Computed values

Formula & Space group & System & Functional & Remark & Result \\
\hline
Mo$_3$Al & Pm$\bar{3}$n & niobium impurity atoms dissolved, rich limits set by the pure elements or spontaneous vacancies, ignoring other compounds & optB86b-vdW on r2SCAN geometries & the same calculation in r2SCAN missed its lab check; this route is in doubt & equilibrium activation energy Q for diffusion via Mo vacancies in the Mo-rich limit, measured from its lowest-energy site 6.51 eV; equilibrium activation energy for diffusion by the Mo vacancy mechanism, relative to its most stable site (Al-rich limit) 6.21 eV \\
BaTiO$_3$ (perovskite, 8 f.u.) with Gd-for-Ba substitution (×2) and Ba vacancy (×1) & - & lowest arrangement found, stress-free, space group P4mm, pseudocubic axes a ≤ b ≤ c, single domain at 0 K and fixed strain & DFT (LDA) & the same calculation in r2SCAN+rVV10 missed its lab check; functionals give different forms of the perovskite cell; the cell is polar, so this may be a frozen ferroelectric's response & orientationally averaged static dielectric constant 49.6; ε$_a$(0) 64.2; static dielectric constant along b 64.2; static dielectric constant along c 20.4 \\
MgZn$_7$Se$_8$ & F$\bar{4}$3m & Ge$_\text{Mg}$ defect, an ordered alloy & DD-RSH-CAM & - & d$_{min}$(Ge–Se), q = +2 2.38 Å; off-center displacement of Ge (charge state +2) 0.01 Å; d$_{min}$(Ge–Se), q = 0 2.60 Å; off-center displacement of Ge (charge state 0) 0.22 Å \\
α-Al$_2$O$_3$ & R$\bar{3}$c & Cr$_\text{Al}$ defect, charge +2, spin 1/2, about C1 symmetry, nucleus: O with 1 Cr at 1.68 Å and 3 Al at 1.99 to 2.23 Å, 1.68 Å from the atom with the most spin & DD-PBE0 on HSE06 geometries & the sign means little, as η is near 1 & ¹⁷O quadrupolar coupling constant C$_Q$ 1.65 MHz \\
substitutional N on the O site in amorphous Ga-Zn-O (Ga:Zn = 1:2) & - & at an O site originally bonded to Ga at 1.85 Å, Zn at 2.01 Å, Zn at 2.01 Å, Zn at 2.10 Å & hybrid DFT (HSE06) & a learned potential made the glass; not checked against measurements, and a related check on crystals missed; one site in one model; may include the glass's own relaxation & trap level E$_t$ − E$_v$ (+1/-1) 1.19 eV \\
hydroxylated ($\bar{1}$11)-oriented monoclinic HfO$_2$ surface with 2.3 × 10¹⁴ terminal and 2.3 × 10¹⁴ bridging OH per cm² & - & band of the antisymmetric Al-C stretch of CH2 bonded to Al and C (mixed with the bend of OH bonded to Al and Hf; one mode per cell) at the reacting site after the step O-H* + AlEt3 → O-AlEt2* + C2H6, 1.3 nm² cell & rev-vdW-DF2 & such values missed their lab check in r2SCAN+rVV10; the product may have lower forms & wave number (harmonic) 627 cm^-1 \\
initially bare Cu(111), then modified (added S: 18.2 per nm²) & - & recoil ejection of S from the surface, kick along the outward normal to the S atom, which has 3 S-Cu bonds to the surface and is outermost, 0.66 nm² cell at 0 K & r2SCAN+rVV10 on r2SCAN geometries & the same calculation in r2SCAN missed its lab check on differences between elements' cohesive energies & single-point removal energy of neutral S with no geometry optimization 4.86 eV \\
SiHCl3 adsorbed on Si-terminated CoSi2(111) precovered with 4.0 (Cp) per nm² & - & 1.49 nm² cell & rev-vdW-DF2 & this method missed its lab check on clean surfaces; the layer has a lower arrangement that the search missed; the clean surface's cell may differ in width & E$_{ads}$ − E$_{ads}$(clean surface), positive if weaker -0.05 eV \\